Simulation summary

Task: estimate the PBE result for the (110) surface of BaSi2 (I41/amd) (6.6 Å film).
Answer: surface formation energy 0.53 J/m^2

Task: estimate the MACE-MPA-0 (machine-learned potential) result for a (11-20) slab of CuPt-ordered InGaP2 (R3m, rhombohedral) (6.0 Å film).
Answer: surface formation energy 0.56 J/m^2

Q: What does PET-OMat-S (machine-learned potential) give for the (11-20) surface of FeRh2Ni (P-6m2) (3.9 Å film)?
A: The surface formation energy is 2.25 J/m^2.

Q: What does MACE-MPA-0 (machine-learned potential) give for a (110) slab of Mn2CoNi (P4/mmm, tetragonal) (4.0 Å film)?
A: The surface formation energy is 1.72 J/m^2.

Q: What does PBEsol give for a (111) slab of Au3Zn (Pm-3m, cubic) (11.6 Å film)?
A: The surface formation energy is 0.94 J/m^2.

Q: What does PBEsol give for the (001) surface of TiGeO4 (P21/c) (9.8 Å film)?
A: The surface formation energy is 1.16 J/m^2.

Task: estimate the PBE result for a (100) slab of RuSe2 (Pnnm, orthorhombic) (9.8 Å film).
Answer: surface formation energy 1.45 J/m^2

Q: What does LDA give for a (001) slab of rock-salt AgCl (8.4 Å film) (remark: doubtful: it includes the strain energy of another functional's geometry)?
A: The surface formation energy is 0.40 J/m^2.

Task: estimate the PBE+D2 result for the (010) surface of CdV2O6 (C2/m) (3.6 Å film) (remark: doubtful: it includes the strain energy of another functional's geometry).
Answer: surface formation energy 0.52 J/m^2

Task: estimate the PBEsol result for a (001) slab of rock-salt RbBr (10.2 Å film).
Answer: surface formation energy 0.10 J/m^2

Task: estimate the SevenNet-l3i5 (machine-learned potential) result for a (11-20) slab of LiCrPBr (P3m1, trigonal) (3.5 Å film).
Answer: surface formation energy 0.47 J/m^2

Q: What does r2SCAN give for a (0001) slab of hexagonal CrSi2 (10.5 Å film)?
A: The surface formation energy is 2.00 J/m^2.